- ZnMnS2 (Cm): GGA-PBE maximum site-projected spin moment 3.920 Bohr magnetons
- K2TaBiO6 (Fm-3m): r²SCAN (remark: without LO-TO splitting) highest-frequency Γ mode without LO–TO splitting 839 cm^-1
- LiAsO2 (lithium metaarsenite) (R-3m): GGA-PBE (remark: without LO-TO splitting) highest-frequency Γ mode without LO–TO splitting 457 cm^-1
- TiGaP (P-62m): LDA computed energy gap 0.00 eV
- W3VS6Se2 (Imm2): GFN1-xTB (tight binding) computed energy gap 0.00 eV
- Al2B3Sb5 (R3m): GGA-PBEsol computed energy gap 0.00 eV
- SnPb7 (Pmm2), at 2 GPa: LDA DOS near EF (about ±0.2 eV) 0.228 states/eV per atom
- Al2Zr2O7 (C2/m), at 8 GPa: r²SCAN V/N 11.6 Å³/atom